Formula, Space group, Case, Theory, Remark, Result
tetragonal ordered Ge₀.₂₅Si₀.₇₅, No. 115, (001)-plane biaxial strain: +1.5%, PET-OMAD-S (machine-learned potential), -, energy difference ΔE with respect to the unstrained lattice 3.758 meV per atom; mean in-plane stress σ∥ (positive = tensile) 1.913 GPa
hexagonal AgLi₃Lu₃Zn₂, No. 189, -, SevenNet-l3i5 (machine-learned potential), -, B0 53 GPa
monoclinic Ag₄CuPt, No. 12, -, EAM (force field), -, minimum optical phonon frequency ω_min at the Γ point (imaginary modes negative) 67.84 cm⁻¹
W2Nb2Si3Ge, Pm, -, HISS, -, electronic density of states near the Fermi level (within about 0.2 eV) 0.323 states/eV per atom
tetragonal BaCaMg, No. 107, -, PET-OMat-S (machine-learned potential), -, minimum optical phonon frequency ω_min at the Γ point (imaginary modes negative) 83.86 cm⁻¹
In2Ge2ScGaSe6, C2, -, hybrid DFT (HSE06), doubtful, computed minimum direct band gap 0.980 eV
monoclinic NbO₇Sr₂Ta, No. 8, (001)-plane biaxial strain: -4.5%, B1WC, -, computed minimum direct band gap 5.789 eV
orthorhombic O₂PdRb₂, No. 36, -, MACE-MPA-0 (machine-learned potential), -, V/N 19.6 A^3/atom